Simulation summary

Q: What does r2SCAN+rVV10 give for Ag2Br2ClRb (space group P21/m)?
A: The hole eff. mass (13° from c) is 4.0 m_0, the hole effective mass along [010] is 4.2 m_0 and the hole effective mass mh* at 13° from the (100) normal is 8.2 m_0.

Q: What does r2SCAN+rVV10 give for I3NNd2 (space group C2/m)?
A: The hole effective mass along [010] is 1.1 m_0, the hole effective mass at 10° from the c* axis is 2.6 m_0 and the hole band mass in a direction inclined at 10° to [100] is 8.0 m_0.